Computed values

Task: estimate the LAK on r2SCAN geometries result for an O atom (bonded to 1 In, 1 Ga and 2 Zn; 3.51 Å from the defect) at an O vacancy (charge 0; the missing O was bonded to 2 Ga and 2 Zn; nearest metals Ga at 1.5 Å, Zn at 1.8 Å, Zn at 1.9 Å, Ga at 2.4 Å and Zn at 3.5 Å) in InGaZnO4 quenched into the amorphous state at 3 K ps⁻¹ (remark: such values missed their lab check; a learned potential made the glass).
Answer: ¹⁷O C_Q 2.43 MHz